Simulation summary

[r²SCAN+U] FeB₄O₇ [P2₁/m, #11]: elastic constant C11 = 406 GPa, elastic constant C12 = 124 GPa, elastic constant C13 = 175 GPa, elastic constant C22 = 421 GPa, elastic constant C23 = 137 GPa, elastic constant C33 = 375 GPa